First-principles data

[MACE-MPA-0 (machine-learned potential)] calcium tantalum hafnium oxide (Ca₂TaHfO₆) (R3): lowest zone-center optical phonon frequency (negative if imaginary) = 147.8 cm^-1
[SevenNet-0 (machine-learned potential)] intermetallic Mn₅NiCu₄ (P3m1) (remark: not the ground state): lowest zone-center optical phonon frequency (negative if imaginary) = 38.49 cm^-1
[DFT-PBEsol] strontium lead titanium oxide (Sr₃PbTi₂O₉) (P-3m1): lowest zone-center optical phonon frequency (negative if imaginary) = -107.2 cm^-1, strong optical absorption onset E_onset at 10 μm⁻¹ = 3.181 eV, R(589 nm) = 19.93 %, real part of the complex refractive index at 589 nm = 2.613, extinction coefficient at 589 nm = 0.000, real part of the complex refractive index at 193 nm = 2.084
[PET-OMAD-S (machine-learned potential)] titanium tantalum carbide (Ti₄TaC₅) (I4/m): lowest zone-center optical phonon frequency (negative if imaginary) = 199.4 cm^-1